Computed values

PbGe9 [R3m] was studied in MVS, where its DOS near EF (about ±0.2 eV) equals 0.030 states/eV per atom.